PET-OMat-S (machine-learned potential) run on Ti3Cr5 in Im-3m finished: formation enthalpy = 0.1 eV/atom
hybrid DFT (HSE06) run on ScMnGe in P4/nmm finished: formation enthalpy = -0.7 eV/atom
PET-OMAD-S (machine-learned potential) run on HfZr2SiC4 in P3m1 finished: formation enthalpy = -0.1 eV/atom
hybrid DFT (HSE06) run on AgAuGa2Te8 in P-1 (remark: doubtful: it includes the strain energy of another functional's geometry) finished: formation enthalpy = -0.1 eV/atom
DFT (r2SCAN) run on Y4Au2InGa in R-3m finished: formation enthalpy = -0.8 eV/atom
GAM run on Ti4Mg3 in I4/mmm finished: formation enthalpy = 0.0 eV/atom
PBEsol+D3(BJ) run on Cd4SSe3 in Pmm2 (remark: doubtful: it includes the strain energy of another functional's geometry) finished: formation enthalpy = -0.5 eV/atom
SCAN+rVV10 run on W8Re in I4/mmm finished: formation enthalpy = 0.0 eV/atom
TM run on LuAg5 in C2/m (remark: doubtful: it includes the strain energy of another functional's geometry) finished: formation enthalpy = -0.1 eV/atom
PET-OMat-S (machine-learned potential) run on Co2Pd6Ni in Fmmm finished: formation enthalpy = 0.0 eV/atom
DFT (r2SCAN) run on Na4Ta3NbO12 in Im-3m finished: formation enthalpy = -2.9 eV/atom
DFT (LDA) run on Y3Zn4Al2 in C2/m (remark: doubtful: it includes the strain energy of another functional's geometry) finished: formation enthalpy = -0.5 eV/atom
OFR2 run on TiMo2Si2C5 in P3m1 finished: formation enthalpy = 0.0 eV/atom
r²SCAN+D3(BJ) run on SbSe2 in P-3m1 finished: formation enthalpy = -0.2 eV/atom
vdW-DF-cx run on Mn2Fe3Ni5 in P4/mmm (remark: doubtful: it includes the strain energy of another functional's geometry) finished: formation enthalpy = 0.0 eV/atom
LAK run on La3Rh4Sn4 in Immm (remark: doubtful: it includes the strain energy of another functional's geometry) finished: formation enthalpy = -0.8 eV/atom
N12 run on tetraindium triselenide in Pnnm (remark: doubtful: it includes the strain energy of another functional's geometry) finished: formation enthalpy = -0.3 eV/atom
SevenNet-l3i5 (machine-learned potential) run on double perovskite Ba2GdSbO6 finished: formation enthalpy = -2.7 eV/atom
hybrid DFT (HSE06) run on ScPtAuAl in F-43m finished: formation enthalpy = -1.0 eV/atom
r²SCAN+rVV10 run on AgNCO in Pm finished: formation enthalpy = 0.4 eV/atom
hybrid DFT (HSE06) run on Ti3NbC3 in Cmcm finished: formation enthalpy = -0.9 eV/atom
RPA@r²SCAN run on SrLaPSe in R3m finished: formation enthalpy = -2.0 eV/atom
DFT (r2SCAN) run on La2Fe2SiGe3 in P1 finished: formation enthalpy = -0.5 eV/atom
rSCAN run on InAlAs2 in P3m1 finished: formation enthalpy = -0.5 eV/atom